Calculated properties

formula & space group & case & functional & remark & result \\
\hline
Si3C & P-3m1 & - & LAK & - & density of states within about 0.4 eV of the Fermi energy 0.103 states/eV per atom \\
Nb₃Ni & Pm-3n & substitutional Pt on the Ni site, substituted fraction x = 1/8 & DFT-LDA & - & density of states within about 0.4 eV of the Fermi energy 1.139 states/eV per atom \\
CaY2Te3 & P-3m1 & I substituting for Te (next to 3 Ca and 3 Y), 1 in 27 & mBEEF & - & density of states within about 0.4 eV of the Fermi energy 0.383 states/eV per atom \\
ErPdGa & Pnma & - & HSE06 hybrid DFT & - & density of states within about 0.4 eV of the Fermi energy 0.421 states/eV per atom; spin polarization near the Fermi level 4.79 %; maximum atom-resolved spin moment 3.028 μB \\
FePdP & P4/nmm & substitutional S on the P site, substituted fraction x = 1/8 & r2SCAN meta-GGA & - & density of states within about 0.4 eV of the Fermi energy 0.851 states/eV per atom \\
Pt₇Cu & Fm-3m & substitutional Bi on the Cu site, substituted fraction x = 1/4 & DFT (PBEsol) & - & density of states within about 0.4 eV of the Fermi energy 1.102 states/eV per atom \\
ordered Zr₀.₅Ti₀.₅Se₀.₅Te₁.₅ & Pm & substitutional Fe on the Ti site, doped with 25% iron & DFT-LDA & - & density of states within about 0.4 eV of the Fermi energy 0.548 states/eV per atom; spin polarization near the Fermi level -9.77 %; total spin magnetic moment of the cell 2.64 μB; maximum atom-resolved spin moment 2.471 μB \\
ordered Hf₀.₅Zr₂.₅Ru₂ & P4/mmm & substitutional Pt on the Ru site (site 1 of 2), doped with 25% platinum & HSE12 & - & density of states within about 0.4 eV of the Fermi energy 0.437 states/eV per atom \\
Ta2WGe6 & C222 & Ga substituting for Ge (next to 5 Ge, 2 Ta and 3 W), 1 in 24 & DFT (PBEsol) & - & density of states within about 0.4 eV of the Fermi energy 0.327 states/eV per atom \\
Mn₃Pt₁₂Ga & P4/mmm & - & r2SCAN meta-GGA & - & density of states within about 0.4 eV of the Fermi energy 0.632 states/eV per atom; spin polarization near the Fermi level 16.06 %; maximum atom-resolved spin moment 4.001 μB \\
Ta4SiSe8 & F-43m & - & r2SCAN meta-GGA & - & density of states within about 0.4 eV of the Fermi energy 0.576 states/eV per atom \\
La₁₄YAl & P4/mmm & neutral antisite Al on the La sublattice (site 1 of 5), supercell size: 32 atoms & r2SCAN+rVV10 & - & density of states within about 0.4 eV of the Fermi energy 1.395 states/eV per atom \\
La2BiO2 & I4/mmm & Mg substituting for Bi, 11.1% Mg & rev-vdW-DF2 & doubtful: the k-mesh, or the interpolation on it, may be too coarse & density of states within about 0.4 eV of the Fermi energy 0.185 states/eV per atom \\
L12 TaCo₃ & - & substitutional As on the Co site, substituted fraction x = 1/24 & HISS & - & density of states within about 0.4 eV of the Fermi energy 0.324 states/eV per atom \\
Mn₁₄FeCo & P4/mmm & neutral Mn monovacancy (site 4 of 5), supercell size: 32 atoms & optPBE-vdW & doubtful & density of states within about 0.4 eV of the Fermi energy 1.594 states/eV per atom; spin polarization near the Fermi level 16.80 %; total spin magnetic moment of the cell 53.93 μB; maximum atom-resolved spin moment 2.842 μB \\
MgMoPt₆ & P4/mmm & neutral Pt monovacancy (next to 4 Mo and 8 Pt), supercell size: 32 atoms & DFT-LDA & - & density of states within about 0.4 eV of the Fermi energy 0.643 states/eV per atom \\
trigonal BaSi2 & P-3m1 & - & DFT-LDA & - & density of states within about 0.4 eV of the Fermi energy 0.331 states/eV per atom \\
Mo₂PtAl₉ & R3 & - & r2SCAN+D3(BJ)-ATM & - & density of states within about 0.4 eV of the Fermi energy 0.369 states/eV per atom \\
SrY₂Sn₉ & P4/mmm & neutral Sn monovacancy (site 4 of 4), supercell size: 24 atoms & HISS & - & density of states within about 0.4 eV of the Fermi energy 0.392 states/eV per atom \\
Ni₂Ge & P6₃/mmc & substitutional Pd on the Ni site (11-fold site), substituted fraction x = 1/24 & r2SCAN-L & - & density of states within about 0.4 eV of the Fermi energy 0.576 states/eV per atom \\
Sr2Pt5Ag5 & Pmmm & Li substituting for Ag (12-fold site), 1 in 10 & DFT (PBEsol) & - & density of states within about 0.4 eV of the Fermi energy 0.379 states/eV per atom \\
tetragonal YC2 & I4/mmm & Gd substituting for Y, 1 in 8 & r2SCAN meta-GGA & - & density of states within about 0.4 eV of the Fermi energy 0.254 states/eV per atom; spin polarization near the Fermi level -1.18 %; total spin magnetic moment of the cell 6.989 μB; maximum atom-resolved spin moment 6.974 μB \\
HfNi₂Si₂ & I4/mmm & substitutional La on the Hf site, substituted fraction x = 1/5 & DFT (PBEsol) & - & density of states within about 0.4 eV of the Fermi energy 0.583 states/eV per atom \\
WRh₃ & P6₃/mmc & - & r2SCAN+rVV10 & - & density of states within about 0.4 eV of the Fermi energy 0.664 states/eV per atom \\
Ti₂CN & P-1 & substitutional Si on the C site (site 1 of 2), substituted fraction x = 1/6 & r2SCAN meta-GGA & - & density of states within about 0.4 eV of the Fermi energy 0.330 states/eV per atom \\
Co₅RuGe₂Si & Amm2 & - & r2SCAN meta-GGA & - & density of states within about 0.4 eV of the Fermi energy 0.729 states/eV per atom; spin polarization near the Fermi level -60.87 %; maximum atom-resolved spin moment 1.593 μB; energy of mixing ΔE_mix (reference states: Ru₆Ge₂Si and Co₆Ge₂Si, both in space group P-62m) -19.91 meV atom⁻¹ \\
NbAuAl & P6₃/mmc & - & WC & - & density of states within about 0.4 eV of the Fermi energy 0.721 states/eV per atom \\
Zr₂ZnSi & Amm2 & neutral Zr monovacancy (next to 4 Si and 3 Zn), supercell size: 28 atoms & r2SCAN+rVV10 & - & density of states within about 0.4 eV of the Fermi energy 0.652 states/eV per atom \\
YFeC & P4₂/mmc & - & r2SCAN meta-GGA & - & density of states within about 0.4 eV of the Fermi energy 0.638 states/eV per atom; spin polarization near the Fermi level -44.40 %; maximum atom-resolved spin moment 1.906 μB \\
PtAu5Cu6 & Immm & - & r2SCAN+SOC & - & density of states within about 0.4 eV of the Fermi energy 0.262 states/eV per atom \\
Nb₂CN & P6₃/mmc & substitutional Cl on the C site, substituted fraction x = 1/8 & r2SCAN meta-GGA & - & density of states within about 0.4 eV of the Fermi energy 0.393 states/eV per atom \\
NpSi3 & P4/mmm & Hf substituting for Np, 1 in 8 & GAM & - & density of states within about 0.4 eV of the Fermi energy 0.973 states/eV per atom; spin polarization near the Fermi level 9.85 %; maximum atom-resolved spin moment 3.100 μB \\